DFT results

| formula | theory | electron barrier [eV] |
|---|---|---|
| Bi (0001)/HfO2 (001) (tetragonal zirconia structure) | r2SCAN+rVV10 with HSE06 band edges | 1.88 |